Computed values

Calculations on Ba5SrZn6Ga2 (space group P1, no. 1) (near pair) with r2SCAN+SOC yield a density of states within about 0.4 eV of the Fermi level of 0.765 states/eV per atom.

Calculations on Mg3NbCo8 (space group P3m1) with GGA-PBEsol yield a density of states within about 0.4 eV of the Fermi level of 1.170 states/eV per atom, a spin polarisation near the Fermi level of -38.55 % and a largest spin moment on one atom of 1.265 μB.

With r2SCAN+SOC, we obtain for the Nb_Ti defect in TiCoAl (space group I4mm, no. 107) (1/9 substitution) a density of states within about 0.4 eV of the Fermi level of 0.876 states/eV per atom.

With r²SCAN, we obtain for the Ag_Mo defect (site 2 of 3) in Nb2W2Mo3C7 (space group P3m1, no. 156) (16.7% Ag-doped) a density of states within about 0.4 eV of the Fermi level of 0.335 states/eV per atom.